First-principles data

Compound & Space group & Functional & Result \\
\hline
HfTa2C3 & P-3m1 & DFT-PBEsol & bulk resistivity at room temperature 17.0 μΩ cm \\
chalcopyrite ZnGeAs$_{2}$ & - & DFT-PBEsol & bulk elastic modulus 68 GPa \\